When aqueous-phase Ge-O bond scission by H₃PO₄ in the SiGe oxide model cluster Ge(OH)₃-OSiH₃ (3 additional explicit H₂O, etchant at 1 mol L⁻¹, associative reaction path) is calculated with LC-ωPBE-D3(BJ)/SMD//B3LYP-D4 (remark: this method missed its lab check), the Gibbs free energy of activation ΔG‡ at 25 °C for the greatest climb from the reactants or any previously reached minimum is 40.6 kJ mol⁻¹ and the log₁₀(k_TST/s⁻¹) per bond (25 °C, [etchant] = 1 M) is 5.7.